First-principles data

| formula | symmetry | functional | result | measured |
|---|---|---|---|---|
| Nb₂W₇ | P3̄m1, no. 164 | PET-OMat-S (machine-learned potential) | C44 120.9 GPa; Poisson's ratio (Hill) 0.318; polycrystalline longitudinal sound velocity 5.028 km s⁻¹; transverse acoustic velocity v_T in polycrystalline form 2.597 km s⁻¹; θ_D from the mean sound velocity 339.6 K | - |
| CeAsSb | P4/nmm, no. 129 | DFT-PBEsol | C44 34.48 GPa; Poisson's ratio (Hill) 0.266; polycrystalline longitudinal sound velocity 4.258 km s⁻¹; transverse acoustic velocity v_T in polycrystalline form 2.406 km s⁻¹; θ_D from the mean sound velocity 274.5 K | - |
| InN (indium nitride) | P4₂/mnm, no. 136 | GFN1-xTB (tight binding) | C44 21.86 GPa; Poisson's ratio (Hill) 0.342; empirically predicted hardness H_V 3.562 GPa; polycrystalline longitudinal sound velocity 4.109 km s⁻¹; transverse acoustic velocity v_T in polycrystalline form 2.013 km s⁻¹; θ_D from the mean sound velocity 255.1 K | InN (P63mc): Vickers hardness = 11.2 GPa; InN (wurtzite, P63mc): Debye temperature = 660 K (calorimetric, calorimetry) |
| InAl₂NP₂ | P3m1, no. 156 | PET-OMat-S (machine-learned potential) | C44 33.06 GPa; Poisson's ratio (Hill) 0.336; empirically predicted hardness H_V 4.647 GPa; polycrystalline longitudinal sound velocity 5.886 km s⁻¹; transverse acoustic velocity v_T in polycrystalline form 2.926 km s⁻¹; θ_D from the mean sound velocity 367.4 K | - |